r²SCAN run on barium lanthanum oxide Ba4LaO5 in #79 finished: D_calc = 6.29 g/cm³, energy above the lowest-energy combination of other phases = 28 meV/atom, energy of cohesion = 5.46 eV atom⁻¹, DOS(E_F) = 0.21 per eV per atom
HSE run on GdTb(PO4)2 in #119 finished: D_calc = 5.70 g/cm³, energy above the lowest-energy combination of other phases = 1 meV/atom
r²SCAN run on ordered Ba0.5Ca0.5Ga2O4 in #44 finished: D_calc = 4.96 g/cm³, energy above the lowest-energy combination of other phases = -8 meV/atom, energy of cohesion = 5.16 eV atom⁻¹
r²SCAN run on Sc6FeTe2 in P-62m finished: D_calc = 4.86 g/cm³, energy above the lowest-energy combination of other phases = -5 meV/atom, energy of cohesion = 4.36 eV atom⁻¹, DOS(E_F) = 0.85 per eV per atom
r²SCAN run on Sr2FeAlPO3 in #129 finished: D_calc = 4.92 g/cm³, energy above the lowest-energy combination of other phases = -10 meV/atom, energy of cohesion = 5.43 eV atom⁻¹, DOS(E_F) = 0.04 per eV per atom
r2SCAN+rVV10 run on wurtzite MgSe in P63mc finished: D_calc = 3.29 g/cm³, energy above the lowest-energy combination of other phases = 19 meV/atom, energy of cohesion = 3.71 eV atom⁻¹ [experimental value: MgSe (cubic): density 4.2 g/cm³; MgSe (phase not stated): cohesive energy 662 kJ/mol (heats of formation)]
r²SCAN run on HfTe in P4/nmm finished: D_calc = 9.85 g/cm³, energy above the lowest-energy combination of other phases = 27 meV/atom, energy of cohesion = 5.10 eV atom⁻¹, DOS(E_F) = 0.60 per eV per atom
r²SCAN run on yttrium nickel germanide YNiGe2 in #63 finished: D_calc = 6.91 g/cm³, energy above the lowest-energy combination of other phases = -16 meV/atom, energy of cohesion = 4.88 eV atom⁻¹, DOS(E_F) = 0.39 per eV per atom
r²SCAN run on τ-Co20Al3B6 finished: D_calc = 7.83 g/cm³, energy above the lowest-energy combination of other phases = 34 meV/atom, energy of cohesion = 5.11 eV atom⁻¹
r²SCAN run on scandium germanide Sc2Ge3 in #71 finished: D_calc = 5.41 g/cm³, energy above the lowest-energy combination of other phases = 54 meV/atom, energy of cohesion = 4.60 eV atom⁻¹, DOS(E_F) = 0.45 per eV per atom
r²SCAN run on niobium vanadium carbide NbVC2 in #166 finished: D_calc = 6.89 g/cm³, energy above the lowest-energy combination of other phases = 86 meV/atom, energy of cohesion = 7.11 eV atom⁻¹, DOS(E_F) = 0.40 per eV per atom
r²SCAN run on Ba8Sb10O27 in #146 finished: D_calc = 6.38 g/cm³, energy above the lowest-energy combination of other phases = 120 meV/atom, energy of cohesion = 4.71 eV atom⁻¹